We ran r2SCAN meta-GGA on Nb4BBi2 (space group I4/m) and found that its 400–700 nm absorption cross section per volume of a sphere in water in the small-particle limit is 11 μm²/μm³ and its 700–1350 nm absorption cross section per volume of a sphere in water in the small-particle limit is 4.1 μm²/μm³.

We ran r2SCAN meta-GGA on intermetallic Cu2Au7Al2 (space group Immm, #71) and found that its 400–700 nm absorption cross section per volume of a sphere in water in the small-particle limit is 23 μm²/μm³ and its 700–1350 nm absorption cross section per volume of a sphere in water in the small-particle limit is 3.0 μm²/μm³.

When the hafnium platinum germanide Hf2Pt9Ge (space group P4/mmm, #123) is calculated with r2SCAN meta-GGA, the 400–700 nm absorption cross section per volume of a sphere in water in the small-particle limit is 7.7 μm²/μm³ and the 700–1350 nm absorption cross section per volume of a sphere in water in the small-particle limit is 2.1 μm²/μm³.

When Ti6BTe2 (space group P-62m, #189) is calculated with r2SCAN meta-GGA, the 400–700 nm absorption cross section per volume of a sphere in water in the small-particle limit is 15 μm²/μm³ and the 700–1350 nm absorption cross section per volume of a sphere in water in the small-particle limit is 4.2 μm²/μm³.

We ran r2SCAN meta-GGA on intermetallic Mg2ZnGa3 (space group Cm, #8) and found that its 400–700 nm absorption cross section per volume of a sphere in water in the small-particle limit is 6.2 μm²/μm³ and its 700–1350 nm absorption cross section per volume of a sphere in water in the small-particle limit is 3.1 μm²/μm³.

When the ytterbium hafnium phosphide YbHfP2 (space group R-3m, #166) is calculated with r2SCAN meta-GGA, the 400–700 nm absorption cross section per volume of a sphere in water in the small-particle limit is 15 μm²/μm³ and the 700–1350 nm absorption cross section per volume of a sphere in water in the small-particle limit is 8.7 μm²/μm³.

We ran r2SCAN meta-GGA on intermetallic La2YIn9 (space group P4/mmm, #123) and found that its 400–700 nm absorption cross section per volume of a sphere in water in the small-particle limit is 15 μm²/μm³ and its 700–1350 nm absorption cross section per volume of a sphere in water in the small-particle limit is 3.4 μm²/μm³.

We ran r2SCAN meta-GGA on the lanthanum ruthenium rhodium germanide La2Ru3RhGe4 (space group P-4m2, #115) and found that its 400–700 nm absorption cross section per volume of a sphere in water in the small-particle limit is 16 μm²/μm³ and its 700–1350 nm absorption cross section per volume of a sphere in water in the small-particle limit is 6.9 μm²/μm³.

We ran r2SCAN meta-GGA on intermetallic Sr2RhSn8 (space group P4/mmm, #123) and found that its 400–700 nm absorption cross section per volume of a sphere in water in the small-particle limit is 13 μm²/μm³ and its 700–1350 nm absorption cross section per volume of a sphere in water in the small-particle limit is 2.6 μm²/μm³.

When intermetallic In3Ga2 (space group C2/c, #15) is calculated with r2SCAN meta-GGA, the 400–700 nm absorption cross section per volume of a sphere in water in the small-particle limit is 5.9 μm²/μm³ and the 700–1350 nm absorption cross section per volume of a sphere in water in the small-particle limit is 1.6 μm²/μm³.

We ran r2SCAN meta-GGA on HfZrAuZn (space group Amm2) and found that its 400–700 nm absorption cross section per volume of a sphere in water in the small-particle limit is 19 μm²/μm³ and its 700–1350 nm absorption cross section per volume of a sphere in water in the small-particle limit is 6.2 μm²/μm³.

We ran r2SCAN meta-GGA on Zr2Co2Ir2ZnIn (space group P-4m2, #115) and found that its 400–700 nm absorption cross section per volume of a sphere in water in the small-particle limit is 11 μm²/μm³ and its 700–1350 nm absorption cross section per volume of a sphere in water in the small-particle limit is 5.9 μm²/μm³.

When intermetallic Na2Tl (space group C2221, #20) is calculated with r2SCAN meta-GGA, the 400–700 nm absorption cross section per volume of a sphere in water in the small-particle limit is 20 μm²/μm³ and the 700–1350 nm absorption cross section per volume of a sphere in water in the small-particle limit is 4.6 μm²/μm³.

When YHfRhIr (space group F-43m) is calculated with r2SCAN meta-GGA, the 400–700 nm absorption cross section per volume of a sphere in water in the small-particle limit is 21 μm²/μm³ and the 700–1350 nm absorption cross section per volume of a sphere in water in the small-particle limit is 6.3 μm²/μm³.

We ran r²SCAN+rVV10 on Y4As2PTe (space group P2/m) and found that its 400–700 nm absorption cross section per volume of a sphere in water in the small-particle limit is 9.9 μm²/μm³ and its 700–1350 nm absorption cross section per volume of a sphere in water in the small-particle limit is 11 μm²/μm³.

We ran r2SCAN meta-GGA on NbCo2Ru (space group P4/mmm) and found that its 400–700 nm absorption cross section per volume of a sphere in water in the small-particle limit is 8.3 μm²/μm³ and its 700–1350 nm absorption cross section per volume of a sphere in water in the small-particle limit is 3.4 μm²/μm³.

We ran r2SCAN meta-GGA on PdPtZn (space group Cm) and found that its 400–700 nm absorption cross section per volume of a sphere in water in the small-particle limit is 19 μm²/μm³ and its 700–1350 nm absorption cross section per volume of a sphere in water in the small-particle limit is 4.3 μm²/μm³.

When intermetallic Ta6Mo5Pt (space group Immm, #71) is calculated with r2SCAN meta-GGA, the 400–700 nm absorption cross section per volume of a sphere in water in the small-particle limit is 11 μm²/μm³ and the 700–1350 nm absorption cross section per volume of a sphere in water in the small-particle limit is 3.7 μm²/μm³.

We ran r2SCAN meta-GGA on intermetallic TiPt2Cu (space group I4/mmm, #139) and found that its 400–700 nm absorption cross section per volume of a sphere in water in the small-particle limit is 8.4 μm²/μm³ and its 700–1350 nm absorption cross section per volume of a sphere in water in the small-particle limit is 3.9 μm²/μm³.

We ran r2SCAN meta-GGA on intermetallic Ta2Pt9Al (space group P4/mmm, #123) and found that its 400–700 nm absorption cross section per volume of a sphere in water in the small-particle limit is 6.9 μm²/μm³ and its 700–1350 nm absorption cross section per volume of a sphere in water in the small-particle limit is 3.1 μm²/μm³.

We ran r2SCAN meta-GGA on the titanium molybdenum carbide Ti2MoC3 (space group Pnma, #62) and found that its 400–700 nm absorption cross section per volume of a sphere in water in the small-particle limit is 11 μm²/μm³ and its 700–1350 nm absorption cross section per volume of a sphere in water in the small-particle limit is 7.6 μm²/μm³.

When ZrPt (space group Pnma) is calculated with r2SCAN meta-GGA, the 400–700 nm absorption cross section per volume of a sphere in water in the small-particle limit is 14 μm²/μm³ and the 700–1350 nm absorption cross section per volume of a sphere in water in the small-particle limit is 5.4 μm²/μm³.

When the copper tin sulfide Cu3SnS4 (space group P-43m, #215) is calculated with r2SCAN meta-GGA, the 400–700 nm absorption cross section per volume of a sphere in water in the small-particle limit is 8.3 μm²/μm³ and the 700–1350 nm absorption cross section per volume of a sphere in water in the small-particle limit is 16 μm²/μm³.

We ran r2SCAN meta-GGA on intermetallic Ca2MgCu (space group Cmcm, #63) and found that its 400–700 nm absorption cross section per volume of a sphere in water in the small-particle limit is 39 μm²/μm³ and its 700–1350 nm absorption cross section per volume of a sphere in water in the small-particle limit is 5.7 μm²/μm³.

We ran r2SCAN meta-GGA on Cu2SnS3 (space group Imm2) and found that its 400–700 nm absorption cross section per volume of a sphere in water in the small-particle limit is 8.9 μm²/μm³ and its 700–1350 nm absorption cross section per volume of a sphere in water in the small-particle limit is 4.9 μm²/μm³.

When intermetallic RhCu8Zn6 (space group R-3, #148) is calculated with r2SCAN meta-GGA, the 400–700 nm absorption cross section per volume of a sphere in water in the small-particle limit is 22 μm²/μm³ and the 700–1350 nm absorption cross section per volume of a sphere in water in the small-particle limit is 3.8 μm²/μm³.

We ran r2SCAN meta-GGA on SrPtGe2 (space group Cmcm) and found that its 400–700 nm absorption cross section per volume of a sphere in water in the small-particle limit is 21 μm²/μm³ and its 700–1350 nm absorption cross section per volume of a sphere in water in the small-particle limit is 8.5 μm²/μm³.

We ran r2SCAN meta-GGA on intermetallic Ba2Ir2In (space group Immm, #71) and found that its 400–700 nm absorption cross section per volume of a sphere in water in the small-particle limit is 15 μm²/μm³ and its 700–1350 nm absorption cross section per volume of a sphere in water in the small-particle limit is 5.4 μm²/μm³.

We ran r2SCAN meta-GGA on intermetallic Hf4CoCu (space group P4/mmm, #123) and found that its 400–700 nm absorption cross section per volume of a sphere in water in the small-particle limit is 13 μm²/μm³ and its 700–1350 nm absorption cross section per volume of a sphere in water in the small-particle limit is 5.1 μm²/μm³.

When the scandium tantalum sulfide ScTa4S8 (space group P63/mmc, #194) is calculated with r2SCAN meta-GGA, the 400–700 nm absorption cross section per volume of a sphere in water in the small-particle limit is 8.5 μm²/μm³ and the 700–1350 nm absorption cross section per volume of a sphere in water in the small-particle limit is 1.9 μm²/μm³.

When intermetallic Sr2RhCu (space group R3m, #160) is calculated with r²SCAN+rVV10, the 400–700 nm absorption cross section per volume of a sphere in water in the small-particle limit is 26 μm²/μm³ and the 700–1350 nm absorption cross section per volume of a sphere in water in the small-particle limit is 11 μm²/μm³.

When tungsten diphosphide (WP2) (space group Cmc21, #36) is calculated with r2SCAN meta-GGA, the 400–700 nm absorption cross section per volume of a sphere in water in the small-particle limit is 7.4 μm²/μm³ and the 700–1350 nm absorption cross section per volume of a sphere in water in the small-particle limit is 2.5 μm²/μm³.